First-principles data

formula; symmetry; system; theory; remark; computed band gap [eV]
tetragonal V3W2Al; P4/mmm; (110)-oriented surface, film thickness 8.8 Å; HSE; -; 0.00
Ni9PbGe2; P-3m1; -; HSE12; -; 0.00
orthorhombic Sc5Bi; Cmmm; -; HISS; -; 0.00
Hf4ZrC2N3; C2/m; (100) surface, 4.7 Å film; HSE12; -; 0.00
tetragonal Ta5WRu4; P4/mmm; (110)-oriented surface, film thickness 4.5 Å; r²SCAN; -; 0.00
monoclinic BaTeSe2; C2/c; (001)-oriented surface, film thickness 3.6 Å; HSE12; -; 2.26
BaRuPtO6; P312; (11-20) surface, 10.5 Å film; GGA-PBEsol; doubtful: the gap is so narrow that the bands may be crossed or inverted; 0.02
orthorhombic HfCoSi; Pnma; (001)-oriented surface, film thickness 14.0 Å; HSE; -; 0.00